K2NaGaH6 in Fm-3m by DFT-r2SCAN => m_h* (harmonic average over directions) 0.812 m_e
Sc5AgSe8 in F-43m, cubic by N12 => m_h* (harmonic average over directions) 0.645 m_e
Sr2La2O5 in Cmce by DFT-PBEsol (remark: doubtful) => m_h* (harmonic average over directions) 1.484 m_e
CaMgSbI in R-3m, rhombohedral, 2D sheet, 2 layers by PBEsol+D3 => m_h* (harmonic average over directions) 0.301 m_e
o-silicon diphosphide in Pnma, orthorhombic, 2D sheet, 3 layers by r2SCAN+D3(BJ) => m_h* (harmonic average over directions) 0.873 m_e
In3GaAl2N6 in C2, monoclinic by rev-vdW-DF2 => m_h* (harmonic average over directions) 0.343 m_e
ordered Mg0.5Zn0.5Se in Cmmm, orthorhombic by DFT (LDA) => m_h* (harmonic average over directions) 0.627 m_e
La2TaNbO8 in C2 by DFT-HSE06 (remark: doubtful) => m_h* (harmonic average over directions) 1.798 m_e
Ba2SrCaO4 in P4/mmm by DFT-HSE06 (remark: doubtful) => m_h* (harmonic average over directions) 0.829 m_e
CoPS in P21/c by r2SCAN+rVV10 => m_h* (harmonic average over directions) 0.339 m_e
MgCd3SeSTe2 in Cm, monoclinic by DFT-r2SCAN => m_h* (harmonic average over directions) 0.305 m_e, G_H 15.50 GPa, aggregate Young's modulus Y (VRH) 41.84 GPa, mixing energy relative to MgCd3S2Te2 and MgCd3Se2Te2 in the Cm structure 0.212 meV per atom, VRH Poisson's ratio 0.350, longitudinal acoustic velocity (polycrystalline average) 3.666 km/s
CuCd2GaS4 in I-42m, tetragonal by DFT-r2SCAN => m_h* (harmonic average over directions) 0.676 m_e
Zn4SiGeO8 in I-4 by DFT (LDA) (remark: doubtful) => m_h* (harmonic average over directions) 2.928 m_e
Ba4Cu4TeSSe4 in P-1, triclinic by DFT-r2SCAN (remark: doubtful) => m_h* (harmonic average over directions) 0.766 m_e
Cd4OSe2S in Pc, monoclinic by DFT-r2SCAN => m_h* (harmonic average over directions) 0.324 m_e, mixing energy relative to Cd4OS3 and Cd4OSe3 in the Pmn21 structure -0.282 meV per atom
ordered GeS0.5Te0.5 in Pmc2_1, orthorhombic by r2SCAN+rVV10 => m_h* (harmonic average over directions) 1.320 m_e
Ba2PbBr3I3 in P-62m by DFT-r2SCAN => m_h* (harmonic average over directions) 0.840 m_e, G_H 13.94 GPa, aggregate Young's modulus Y (VRH) 36.27 GPa, second-order elastic constant C11 49.22 GPa, second-order elastic constant C12 21.71 GPa, second-order elastic constant C13 23.47 GPa
Cd3HgSe4 in Cm by DFT-r2SCAN => m_h* (harmonic average over directions) 0.136 m_e
ordered GaTe0.5S0.5 in C2/m, monoclinic, 2D sheet, 1 layer by rVV10 => m_h* (harmonic average over directions) 2.894 m_e
Cs4LiAg3Ti2Te8 in C2, monoclinic by DFT-r2SCAN => m_h* (harmonic average over directions) 0.813 m_e
CsSnF2Br in Cm, monoclinic by DFT-PBEsol => m_h* (harmonic average over directions) 0.843 m_e, G_H 4.02 GPa, aggregate Young's modulus Y (VRH) 10.66 GPa, VRH Poisson's ratio 0.326, longitudinal acoustic velocity (polycrystalline average) 1.941 km/s
Pb2SnSTeSe in Cmcm, orthorhombic by DFT-r2SCAN => m_h* (harmonic average over directions) 0.127 m_e
RbLiH2BrCl3 in P1, triclinic by DFT-PBEsol (remark: doubtful) => m_h* (harmonic average over directions) 1.861 m_e
Sn2Mo2S5Se3 in Cm, monoclinic by DFT (LDA) (remark: doubtful: the gap is so narrow that the bands may be inverted) => m_h* (harmonic average over directions) 1.227 m_e
ordered Ga0.4Al0.6N in Imm2, orthorhombic by DFT-r2SCAN (remark: doubtful) => m_h* (harmonic average over directions) 0.878 m_e
Al2S2Se in C2/m by TASK => m_h* (harmonic average over directions) 0.679 m_e
ordered AlP0.8Sb0.2 in Imm2, orthorhombic by DFT-r2SCAN => m_h* (harmonic average over directions) 0.346 m_e, G_H 47.37 GPa, aggregate Young's modulus Y (VRH) 119.1 GPa, VRH Poisson's ratio 0.257, Vickers hardness H_V from an empirical formula 7.152 GPa, longitudinal acoustic velocity (polycrystalline average) 7.108 km/s
Ga2SiO5 in Cmcm by rev-vdW-DF2 => m_h* (harmonic average over directions) 1.511 m_e
Ag4Zn2TiGeSe8 in C2, monoclinic by DFT-r2SCAN => m_h* (harmonic average over directions) 1.008 m_e, mixing energy relative to Ag2ZnGeSe4 and Ag2ZnTiSe4 in the I-4 structure -1.183 meV per atom
HfSnPtSe6 in R3, rhombohedral by optB88-vdW => m_h* (harmonic average over directions) 0.494 m_e
BaHfP2O8 in C2/m by LAK (remark: doubtful) => m_h* (harmonic average over directions) 2.562 m_e
Hf2ZrS4Se2 in Cm, monoclinic by r2SCAN+rVV10 => m_h* (harmonic average over directions) 0.340 m_e